Calculated properties

Crystal  Space group  System  Method  Remark  Energy of formation [eV]
LuScTa2O8  P2  neutral Ta vacancy (site 1 of 2), 24-atom cell, from the pure elements  LAK  doubtful: it includes the strain energy of another functional's geometry  17.24
BaYIn2  P4/mmm  neutral Ba vacancy, 32-atom cell, from the pure elements  r2SCAN+SOC  doubtful: it includes the strain energy of another functional's geometry  1.84
cubic TiTcPtAl  F-43m  neutral Ti_Pt center, 32-atom supercell, elemental reference states  SCAN  -  3.05
orthorhombic BaPbHf2O6  Amm2  neutral V_O center (2-fold site), 30-atom supercell, elemental reference states  SevenNet-0 (machine-learned potential)  -  5.79